First-principles data

orthorhombic AlZr3Ge2Te3 (Pmm2, orthorhombic) was studied in r2SCAN+rVV10, where its bulk modulus equals 94 GPa.